[PBEsol] Fe1 Mn1 Ni5 Pd1 [P4/mmm]: electronic DOS in a window of about ±0.2 eV centered on the Fermi energy = 0.760 states/eV per atom, spin polarization around the Fermi energy = -36.66 %, maximum spin magnetic moment on a single atom = 3.249 Bohr magnetons
[PBEsol] In1 Mg1 Sb1 [R3m]: electronic DOS in a window of about ±0.2 eV centered on the Fermi energy = 0.346 states/eV per atom
[r²SCAN] Mn5 Pd1 [P-3m1], in the Co5Pd lattice (remark: doubtful): electronic DOS in a window of about ±0.2 eV centered on the Fermi energy = 0.916 states/eV per atom, spin polarization around the Fermi energy = 2.36 %, maximum spin magnetic moment on a single atom = 3.383 Bohr magnetons
[r2SCAN+D3(BJ)] Ga1 Se2 Ta2 [R-3m], -1.5% isotropic strain within the (0001) plane: electronic DOS in a window of about ±0.2 eV centered on the Fermi energy = 0.430 states/eV per atom, energy relative to the unstrained structure = 5.247 meV per atom, mean biaxial stress (tension positive) = -2.834 GPa
[LDA] Cr1 Fe2 Rh1 [I4/mmm] (remark: doubtful): electronic DOS in a window of about ±0.2 eV centered on the Fermi energy = 1.331 states/eV per atom, mean carrier speed at the Fermi energy = 2.524 10⁵ m/s, spin polarization around the Fermi energy = 0.25 %, maximum spin magnetic moment on a single atom = 1.497 Bohr magnetons
[r2SCAN+rVV10] Co1 Pd2 Si4 Ti2 [P-3m1], +0.8% axial strain in the [11-20] direction: electronic DOS in a window of about ±0.2 eV centered on the Fermi energy = 0.585 states/eV per atom, energy relative to the unstrained structure = 0.459 meV per atom, tension-positive uniaxial stress = 1.039 GPa
[r2SCAN-L] Al2 Pd5 U1 [I4/mmm]: electronic DOS in a window of about ±0.2 eV centered on the Fermi energy = 0.772 states/eV per atom, spin polarization around the Fermi energy = 70.68 %, maximum spin magnetic moment on a single atom = 2.351 Bohr magnetons
[PBEsol] In4Bi [P-3m1]: electronic DOS in a window of about ±0.2 eV centered on the Fermi energy = 0.421 states/eV per atom
[MVS] Ag3 Au1 Ba3 In2 [Cm], +0.5% isotropic strain within the (100) plane: electronic DOS in a window of about ±0.2 eV centered on the Fermi energy = 0.650 states/eV per atom
[r²SCAN] NbSi2O6 [P-31m]: electronic DOS in a window of about ±0.2 eV centered on the Fermi energy = 0.632 states/eV per atom
[PBEsol] MnCoPtAu6 [Cm]: electronic DOS in a window of about ±0.2 eV centered on the Fermi energy = 0.748 states/eV per atom, spin polarization around the Fermi energy = -57.95 %, maximum spin magnetic moment on a single atom = 3.963 Bohr magnetons
[PBEsol] Ag1 Al1 Cu2 [P4/mmm]: electronic DOS in a window of about ±0.2 eV centered on the Fermi energy = 0.287 states/eV per atom, mean carrier speed at the Fermi energy = 10.89 10⁵ m/s, Hill-averaged shear modulus G_H = 42.36 GPa, polycrystalline Young's modulus (Hill) = 115.3 GPa, elastic stiffness constant C11 = 176.3 GPa, elastic stiffness constant C12 = 102.7 GPa